Computed values

Q: What does r2SCAN give for Rh₂IrTe₆ (space group C2/m, No. 12)?
A: The calculated E_gap is 0.00 eV.

Task: estimate the r2SCAN result for YMgGe (space group P-62m, No. 189).
Answer: mass density 4.67 g/cm^3, formation energy with respect to competing phases 80 meV atom⁻¹, E_coh per atom 3.92 eV/atom and electronic density of states at the Fermi level N(E_F) 0.31 per eV per atom

Task: estimate the RPBE result for the (100) surface of ZrZn (space group Pm-3m) (remark: on the Zr side of (100), with the saddle 3.10 eV below the gas).
Answer: activation barrier E_a for dissociating gaseous N₂ on the surface, calculated with the RPBE functional 0.00 eV

Task: estimate the r2SCANh result for Be8Ge8SbAs3P12 (space group C2).
Answer: calculated E_gap 1.35 eV